First-principles data

| Crystal | Space group | System | Method | Remark | Result |
|---|---|---|---|---|---|
| CdTe | - | Pb_Cd | HSE06 hybrid DFT | - | zero phonon line (electron capture at charge +1) 1.07 eV; relaxation energy (electron capture at charge +1) 0.27 eV; mean phonon energy (electron capture at charge +1) 16 meV; lower bound on the Huang Rhys factor (electron capture at charge +1) 17.3; classical barrier to nonradiative capture (electron capture at charge +1) 0.58 eV; emission peak if radiative (electron capture at charge +1) 0.79 eV |
| amorphous multicomponent oxide with In, Ga and Zn cations in a mole ratio of 3:1:1 | - | In atom (bonded to 6 O; 3.45 Å from the defect) at interstitial H (charge -1; as H on metal; nearest metals Ga at 1.8 Å, In at 1.9 Å, Zn at 3.0 Å, In at 3.4 Å and In at 3.4 Å) | r2SCAN meta-GGA | not checked against measurements; a learned potential made the glass; usually not the lowest form at this charge; without the cell's charged background, about 0.2 eV higher per unit of positive charge; with the core hole its sign may differ | initial-state In 1s binding-energy shift (relative to its element's mean in the defect-free film) -0.59 eV; initial-state In 1s binding-energy shift (relative to the same atom without the defect) 0.04 eV |
| amorphous HfO₂ with 6.7 OH per 100 Å², then with 6.7 OH per 100 Å² replaced by F | - | recoil ejection of HfF from the surface, kick along the outward surface normal applied to HfF as a unit, 2 Hf-O and 3 Hf-F surface bonds, Hf 1.90 Å beneath the topmost atom, 1.19 nm² supercell, T = 0 K | r2SCAN+rVV10 on r2SCAN geometries | not checked against measurements; a learned potential made the glass | frozen-atom removal energy (to take neutral HfF far away with every atom frozen) 20.31 eV |
| h-BN-like Zn₀.₆₇Mg₀.₃₃O with 4.17% Ti and 4.17% compensating vacancies on the cation sublattice, constrained to be planar | - | zero external stress, random alloy modelled by one Zn₂₈Mg₁₆Ti₂O₄₈ SQS | DFT (PBEsol) | not checked against measurements | lattice constant a 3.440 Å; lattice constant c 4.371 Å |
| [Ir(C₂H₃N₃)(OH)(H₂O)₄]²⁺ dissolved in water | - | octahedral, singlet, ligand bound by 1 ring N, protonated at ring N; ligand, in any protonation state: 1,2,4-triazole | ωB97M-V/SMD//B3LYP-D4 with no outer waters | - | intrinsic atomic orbital charge on Ir 1.32 e; intrinsic atomic orbital charge on the 1,2,4-triazole ligand 0.38 e; mean intrinsic atomic orbital charge per water ligand 0.21 e; intrinsic atomic orbital charge on the hydroxide ligand -0.55 e; intrinsic atomic orbital charge on the most positive H 0.451 e |
| (001) facet of monoclinic ZrO₂ hydroxylated to 7.5 bridging OH sites per nm² | - | band of the skeletal bend at Mo bonded to Cl and five O (mixed with the antisymmetric Zr-O stretch of O bonded to Mo and two Zr; one mode per cell) at the reacting site after the step O-H* + MoO2Cl2 → O-MoO2Cl* + HCl, lateral cell size 1.1 nm² | rev-vdW-DF2 | not checked against measurements; the product may have lower forms; less sure, as it couples to atoms that were held | infrared intensity (per cell, field normal to the surface) 11 km/mol |
| CuAu-I ordered GaInAs₂ | - | Si_In, In and Ga in alternate (001) planes (the real alloy is mostly random), charge +1, D2d symmetry, local vibrational mode: the highest of 2 | r2SCAN meta-GGA | - | isotope shift of the harmonic wavenumber (³⁰Si in place of ²⁸Si at the defect's Si) -10.0 cm-1 |
| GaF₃(011̄2) slab with one more GaF₃ unit | - | reaction Ga* + 3 F* + 3 HCOOH(g) → Ga(HCOO)3(g) + 3 HF(g) at the added Ga atom (originally bonded to 6 F), lateral cell area of 2.01 nm² | RPBE//r2SCAN+rVV10 | r2SCAN+rVV10 missed its lab check on which materials etch | overall reaction energy per atom removed 0.85 eV |
| additional S atom in a-WN | - | one simulation cell, top saddle of the lowest-energy percolating diffusion path, with N at 1.62 Å and W at 2.19, 2.19, 2.73 Å, ZPE neglected | r2SCAN meta-GGA | not checked against measurements; for H in metallic glasses such barriers are mostly above the measured ones; a learned potential made the glass | activation energy of permeation (per atom, from triplet S2 gas) 4.73 eV; activation energy of diffusion 5.59 eV |
| removal of NiPr₂ from gaseous MgH(NiPr₂) to leave MgH | - | - | ωB97M-V//ωB97X-D3(BJ) | not checked against measurements | bond dissociation energy at 0 K 3.15 eV |
| SiH3N(CH3)2 adsorbed on Si-terminated PtSi(011) (axes b < a < c) precovered with 3.8 CH2CHCH2 per nm² | - | simulation cell of 1.58 nm² in the surface plane | optB88-vdW//rev-vdW-DF2 | the same calculation in rev-vdW-DF2 missed its lab check on clean surfaces | adsorption energy (negative if bound) -0.61 eV |
| rutile TiO₂ | P4₂/mnm, tetragonal | Tc_Ti, total magnetization (μB): 2 for q = -1, 3 for q = -2 | DD-r2SCAN | depends on the cell's size; from an extrapolated curve; such values missed their lab check | relaxation energy (charge -2, from the geometry of charge -1) 0.72 eV; Huang Rhys factor (charge -2, from the geometry of charge -1) 17 |